Compound & Case & Theory & Remark & Result \\
\hline
the reaction CH3OH* → CH3O* + H* on Rh(211) precovered with 5.6 Cl per nm² & 1.07 nm² cell & rev-vdW-DF2 & not checked against measurements & reaction energy at infinite separation of the adsorbed species 0.36 eV \\
Zn(C$_2$H$_5$)Cl(a) → ZnCl(a) + C$_2$H$_5$(a) on the iridium (111) surface & - & optB88-vdW//rev-vdW-DF2 & this method puts whole depositions too far uphill; a bond is so stretched that an adsorbate may be little more than its pieces & reaction energy at infinite separation of the adsorbed species -0.62 eV \\
Si$_2$H$_6$* → SiH$_3$SiH$_2$* + H* on Co/Si-terminated CoSi(100) with 1.9 Cp/nm² preadsorbed & simulation cell of 1.56 nm² in the surface plane & rev-vdW-DF2 & not checked against measurements; it may split as it lands & reaction energy at infinite separation of the adsorbed species -0.49 eV \\
amorphous Si$_2$N$_2$O terminated with 1.7 NH$_2$, 3.4 OH and 3.4 NH groups per nm² & etch step (*NH)2(*O)Si(OH) + HF(g) + H2O(g) → (*NH)2SiF(OH) + *OH + H2O(g) (HF breaking the Si-O back bond, with H2O as the proton's relay), reacting Si: initial d(Si-O) = 1.62, 1.66 Å, d(Si-N) = 1.70, 1.73 Å, 1.66 Å bond broken, 1.18 nm² supercell & HSE06-D3(BJ)//r2SCAN+rVV10 & not checked against measurements; its edge-sharing tetrahedra may be unusually reactive; one patch of a glass that a learned potential made; one site of one small amorphous model; the surface is metastable, as it has a lower form & E$_{rxn}$ (non-interacting products minus non-interacting reactants) -0.73 eV; energy of the adsorbed products relative to the separated reactants -1.28 eV; energy required to desorb the volatile reaction product 0.55 eV \\
(111) surface of germanium with one H atop every top-layer Ge atom & etch step (*Ge)SiBr3 + Br(g) → *Ge• + SiBr4(g) (Br• breaking the last Si-Ge back bond, from the Si side), lateral cell area of 1.25 nm² & rev-vdW-DF2//r2SCAN+rVV10 & not checked against measurements; without the halogen atom's spin-orbit coupling & overall reaction energy at the most favorable site found, separated reactants to separated products -1.06 eV \\
Si(111), with one H on each top Si atom & etch step (*Si)Ge(OH)3 + H(g) → *Si• + GeH(OH)3(g) (H• breaking the last Ge-Si back bond, from the Ge side), 1.15 nm² cell & HSE06-D3(BJ)//r2SCAN+rVV10 with a CCSD(T) cluster correction & not checked against measurements & E$_{rxn}$ (non-interacting products minus non-interacting reactants) -0.63 eV; energy of the adsorbed products relative to the separated reactants -0.96 eV; energy required to desorb the volatile reaction product 0.33 eV \\
CH$_3$NC(CH$_3$)NC(ads) → CH$_2$NC(CH$_3$)NC(ads) + H(ads) on the Co(0001) surface & - & r2SCAN+rVV10//rev-vdW-DF2 & not checked against measurements & reaction energy at infinite separation of the adsorbed species -0.23 eV \\
the reaction PF* → F* + P* on Al/Ru-terminated RuAl(110) & - & optB88-vdW//rev-vdW-DF2 & not checked against measurements & reaction energy at infinite separation of the adsorbed species -0.62 eV \\
adsorbate-free Ru(0001) & reaction CoCp2 → Co(C5H5)* + C5H5* (dissociative adsorption), 1.01 nm² slab cell & rev-vdW-DF2//r2SCAN+rVV10 & not checked against measurements; its electronic state is in doubt & ΔE$_{rxn}$ from the separated reactants to the product -3.91 eV \\
HfO$_2$(-111) (monoclinic, chlorinated surface, 9.2 Cl/nm²) & ligand transfer Cl* + H(Me2amd) → Me2amd* + HCl (Me2amd = N,N'-dimethylacetamidinate), which hands Me2amd to a top Hf atom (originally bonded to 4 O and 3 Cl), lateral cell area of 1.31 nm² & ωB97M-V//r2SCAN+rVV10 & not checked against measurements; a far lower form of the product probably exists; a surface atom is also pulled from its site; includes the strain of a crowded layer & reaction energy before product desorption, relative to the separated reactants 1.70 eV \\
CH$_3$N(CH)CH(a) → CH$_3$NCH(a) + CH(a) on the platinum (111) surface & - & optB88-vdW//rev-vdW-DF2 & not checked against measurements & reaction energy at infinite separation of the adsorbed species -0.43 eV \\
amorphous SiBCN network in which 8% of the atoms are hydrogen (simulation cell Si$_{28}$B$_{24}$N$_{54}$C$_8$H$_{10}$) & reaction Si-N + CH3OH → Si-OCH3 + H-N of one molecule with one Si-N bond, for one representative 1.78 Å Si–N bond, attacked Si coordinated by 4 N, leaving N by 3 Si, at 111° and 122° to the breaking bond & r2SCAN on r2SCAN+rVV10 geometries & the same calculation in r2SCAN+rVV10 missed its lab check on reaction energies; the glass is a bond-switching model; this glass's gap and easiest reactions may be those of defects & E(product) − E(empty glass) − E(free molecule) 0.88 eV \\
InF3(01-12) & ligand transfer F* + SiCl4 → Cl* + SiFCl3, which hands Cl to a top In atom (originally bonded to 6 F; already with 2 Cl in place of as many F), 1.17 nm² cell & HSE06-D3(BJ)//r2SCAN+rVV10 & not checked against measurements; a state may be metastable & ΔE$_{rxn}$ (separated reactants → separated products, lowest-energy surface configuration found) -0.47 eV \\
bare (110) surface of rutile SnO$_2$ & etch step *OH + *OH → *O + H2O(g) (H2O forming from OH and a neighbouring OH; once the site has reacted with 2 HCl), periodic slab with a lateral area of 1.29 nm² & HSE06-D3(BJ)//r2SCAN+rVV10 & not checked against measurements; sensitive to the slab's thickness; the initial surface may have a lower form & energy of reaction to form the isolated products 3.53 eV; energy change to the adsorbed products prior to desorption 1.66 eV \\
reaction CH$_3$C(C)CH$_2$* → CH$_2$C(C)CH$_2$* + H* on Al-terminated D023-ZrAl$_3$(110) & - & rev-vdW-DF2 & not checked against measurements & reaction energy at infinite separation of the adsorbed species -0.01 eV \\
glassy GeSe & reaction Ge-Ge + H2S → Ge-SH + H-Ge of one molecule with one Ge-Ge bond, for cleavage of one 2.6 Å bond chosen for its low TS energy, with attack on Ge bound to 2 Se and 1 Ge, the leaving-group Ge joined to 2 Se and 2 Ge at 103°, 110° and 127° to the cleaved bond & r2SCAN on r2SCAN+rVV10 geometries & the same calculation in r2SCAN+rVV10 missed its lab check on reaction energies; a learned potential made the glass; other bonds change too; includes a lasting rearrangement of the glass & E(product) − E(empty glass) − E(free molecule) 0.86 eV \\
the reaction Al(dmap)Cl* → AlCl* + dmap* on Al/Cu-terminated η2-CuAl(001) (axes b < c < a) & dmap: 1-dimethylamino-2-propoxide & RPBE//rev-vdW-DF2 & this method puts whole depositions too far uphill & reaction energy at infinite separation of the adsorbed species 0.65 eV \\
the reaction Ir(CO)* → Ir* + CO* on Si-terminated IrSi(011) (axes b < a < c) precovered with 15.3 Si per nm² & 1.57 nm² cell & optB88-vdW//rev-vdW-DF2 & this method puts whole depositions too far uphill; the surface itself rearranges; the layer rearranges into a lower form than its reference; an adsorbed state may be short-lived; the layer is metastable & reaction energy at infinite separation of the adsorbed species 0.27 eV \\
otherwise H-covered InN(0001) & reaction C2H5* + H* → C2H6(g) (recombinative desorption) at two neighbouring top atoms (In-C2H5 and In-H), H on three top atoms in four, 1.30 nm² cell & RPBE//r2SCAN+rVV10 & not checked against measurements; its electronic state is in doubt & reaction energy ΔE$_r$ to the isolated products -0.31 eV; ΔE$_r$ to the adsorbed product state, prior to desorption -0.10 eV; E$_{des}$ (product) -0.21 eV \\
H-terminated Si$_{0.5}$Ge$_{0.5}$(100)-(2×1) with one H per dimer atom & etch step (*Si)GeH3 → *SiH + GeH2(g) (GeH2 leaving; once the site has reacted with 2 H2), Ge site with initial bond lengths Ge–H 1.53, 1.53, 1.54 Å and Ge–Si 2.40 Å, 1.53 and 2.40 Å bonds cleaved, 1.22 nm² cell & r2SCAN+rVV10 & this method missed its lab check on desorption; may include the relief of strain in an etched pit; one random arrangement of the alloy & energy of reaction to form the isolated products 2.00 eV \\
the reaction CH3C(CH2)N* → CH3CN* + CH2* on Si-terminated CoSi2(111) precovered with 2.7 Co per nm² & 1.12 nm² cell & RPBE//rev-vdW-DF2 & not checked against measurements & reaction energy at infinite separation of the adsorbed species 0.59 eV \\
α-cristobalite SiO2(101) with 4.9 single silanols per nm² & reaction O-VO(OiPr)2* → O-VHO(OiPr)* + Me2C=O (β-hydride elimination; following O-H* + VO(OiPr)3 → O-VO(OiPr)2* + iPrOH; the grafted V is bonded to one O of the surface), 1.63 nm² cell & HSE06-D3(BJ)//r2SCAN+rVV10 & not checked against measurements & reaction energy ΔE$_r$ to the isolated products 2.47 eV; ΔE$_r$ at the best site identified, products at infinite separation 2.33 eV; ΔE$_r$ to the adsorbed product state, prior to desorption 1.68 eV; E$_{des}$ (product) 0.79 eV \\
reaction SiH3CH3* → CH3* + SiH3* on Ru/Si-terminated CsCl-type RuSi(110) precovered with 7.2 Cl per nm² & simulation cell of 0.97 nm² in the surface plane & RPBE//rev-vdW-DF2 & not checked against measurements; the layer rearranges into a higher form than its reference, and a lower one may exist; the surface itself rearranges & reaction energy at infinite separation of the adsorbed species 0.61 eV \\
borophosphosilicate glass (Si$_{28}$B$_6$P$_4$O$_{75}$, B:P:Si = 3:2:14) & reaction P-O + H2S → P-SH + H-O of one molecule with one P-O bond, at a single typical bond 1.56 Å long, where the attacked phosphorus has 4 P–O bonds and the leaving oxygen has 1 O–P and 1 O–Si bonds 134° apart & PBE0-D3(BJ) on r2SCAN+rVV10 geometries & the same calculation in r2SCAN+rVV10 missed its lab check on reaction energies; the glass is a bond-switching model & E(product) − E(empty glass) − E(free molecule) 0.69 eV \\